DFT (r2SCAN) predicts that interstitial Li at the Si core of the basal 30° Shockley partial in SiC (P63mc) (4H polytype, Burgers vector 1/3⟨1-100⟩, line along ⟨11-20⟩, glide plane (0001), core structure: glide set, with its core atoms paired along the line, one defect per 12.3 Å of line) has a distance between lithium and its closest atom in the bulk, charge +1 of 1.89 Å and a Löwdin partial charge of Li in the bulk for the +1 charge state of 0.79 e.